Computed values

A15 Nb3Rh was studied in GGA-PBEsol, where its D(E) averaged from about 0.4 eV below to about 0.4 eV above EF equals 0.914 states/eV per atom.

Within vdW-DF3-opt1, triclinic BaPd2SbSn in #2 is found to have a D(E) averaged from about 0.4 eV below to about 0.4 eV above EF of 0.520 states/eV per atom.

Within r2SCAN+SOC, a neutral N interstitial in Sc6PtTe2 in P31m (27-atom cell) is found to have a D(E) averaged from about 0.4 eV below to about 0.4 eV above EF of 0.860 states/eV per atom.

Within revTPSS, In-site Sn (SnIn) (site 2 of 2) in tetragonal In3Mg12Pt in #123 (1 in 6) is found to have a D(E) averaged from about 0.4 eV below to about 0.4 eV above EF of 0.408 states/eV per atom.

Within HSE, Ta-site Pd (PdTa) in A15 AuTa3 in #223 (1 in 24) is found to have a D(E) averaged from about 0.4 eV below to about 0.4 eV above EF of 0.769 states/eV per atom.

Ru-site Pd (PdRu) (site 1 of 3) in monoclinic FeRu5Sc6 in #12 (1 in 10) was studied in GGA-PBEsol, where its D(E) averaged from about 0.4 eV below to about 0.4 eV above EF equals 0.879 states/eV per atom, its spin polarization near the Fermi level equals -32.36 %, its total magnetization of the cell equals 3.489 Bohr magnetons and its maximum local spin moment equals 1.722 Bohr magnetons.

Within r²SCAN, tetragonal Cu4Ni4Ru in #139 is found to have a D(E) averaged from about 0.4 eV below to about 0.4 eV above EF of 0.845 states/eV per atom, a spin polarization near the Fermi level of -57.48 %, a modulus of rigidity (Hill average) of 74.04 GPa, a VRH-averaged elastic modulus E of 197.4 GPa, a C11 of 327.7 GPa and a C12 of 102.7 GPa.

A neutral Al-on-Sb antisite (AlSb) in hexagonal AlC2SbZr4 in #187 (32-atom cell) was studied in r2SCAN+D3(BJ)-ATM+SOC, where its D(E) averaged from about 0.4 eV below to about 0.4 eV above EF equals 0.356 states/eV per atom.

B-site Te (Te_B) in tetragonal B2V3 in #127 (1 in 12) was studied in OFR2, where its D(E) averaged from about 0.4 eV below to about 0.4 eV above EF equals 0.415 states/eV per atom.

A neutral Sc interstitial in Sc3O in P63/mcm (24-atom cell) was studied in r²SCAN, where its D(E) averaged from about 0.4 eV below to about 0.4 eV above EF equals 0.880 states/eV per atom.

Within GGA-PBEsol, hexagonal CuSe2Ti6 in #189 is found to have a D(E) averaged from about 0.4 eV below to about 0.4 eV above EF of 0.767 states/eV per atom.

Nb2W2S5Se3 in Cm was studied in MS-PBEl, where its D(E) averaged from about 0.4 eV below to about 0.4 eV above EF equals 0.372 states/eV per atom.

CuInCrS4 in Imma was studied in MGGAC, where its D(E) averaged from about 0.4 eV below to about 0.4 eV above EF equals 0.474 states/eV per atom, its spin polarization near the Fermi level equals 50.30 % and its maximum local spin moment equals 2.906 Bohr magnetons.

In-site Sn (SnIn) in orthorhombic Ag2InMg8 in #44 (1 in 4) was studied in mTASK, where its D(E) averaged from about 0.4 eV below to about 0.4 eV above EF equals 0.256 states/eV per atom.

A neutral missing Se atom (Va_Se) (site 6 of 7) in monoclinic Mo2Se7TeV2 in #8 (24-atom cell) was studied in vdW-DF2, where its D(E) averaged from about 0.4 eV below to about 0.4 eV above EF equals 0.340 states/eV per atom, its total magnetization of the cell equals 0.003 Bohr magnetons and its maximum local spin moment equals 0.004 Bohr magnetons.

A neutral missing Sb atom (VSb) (4-fold site) in tetragonal Ir4Sb3SnSr2 in #115 (30-atom cell) was studied in r2SCAN-L, where its D(E) averaged from about 0.4 eV below to about 0.4 eV above EF equals 0.629 states/eV per atom.